DFT results

one-shot HSE06 on r²SCAN+rVV10 orbitals and geometries run on a free-standing (100) film of 6 cation layers cut from polar orthorhombic (Pca21) HfO2, polar axis c, with 2 NH3 taken up on each face per 25 Å² cell (remark: not checked against measurements; it may have no barrier to the lower form; only metastable) finished: surface energy per unit area (mean of both faces, relative to the crystal and free NH3 at 0 K) = 0.68 J m⁻², relative energy (references: bulk monoclinic P21/c and free NH3, 0 K) = 250.3 meV per cation, E_ads per NH3 on the clean slab (negative if exothermic) = -0.672 eV
one-shot HSE06 on r²SCAN+rVV10 orbitals and geometries run on freestanding ZrO2 membrane with (110) faces and 3 cation layers, derived from the monoclinic P21/c polymorph, bare surfaces (remark: not checked against measurements) finished: surface energy per unit area (mean of both faces) = 1.70 J m⁻², energy above the bulk monoclinic (P21/c) polymorph = 1366.1 meV per cation
LDA on r²SCAN+rVV10 geometries run on freestanding Hf0.5Zr0.5O2 membrane with (110) faces and 4 cation layers, derived from the monoclinic P21/c polymorph, interleaved Hf and Zr atomic planes, adsorbate-free (remark: not checked against measurements) finished: surface energy per unit area (mean of both faces) = 1.58 J m⁻², energy above the bulk monoclinic (P21/c) polymorph = 941.3 meV per cation, polymorph energy of the bulk from which the slab was cut, measured from the monoclinic (P21/c) bulk = 0.3 meV per cation, vacuum-level difference ΔE_vac between the two sides (absolute value) = 0.03 eV
r²SCAN+rVV10 run on isolated slab of 6 cation layers cleaved from bulk brookite TiO2 parallel to (100), nitrogen incorporated at both surfaces, 1 × (2 N replacing 3 O) per side in each 28 Å² surface cell, axes of the 9.2 × 5.4 × 5.1 Å cell (remark: not checked against measurements) finished: surface energy per unit area (mean of both faces, relative to the crystal and free NH3 and H2O at 0 K) = 4.05 J m⁻², ΔE per 3 O → 2 N substitution (vs. bare film, NH3 in, H2O out, negative if favorable) = 4.657 eV, vacuum-level difference ΔE_vac between the two sides (absolute value) = 0.00 eV, ionization energy shift with respect to the bare film (referenced to the bulk band edge, average of both faces) = -1.31 eV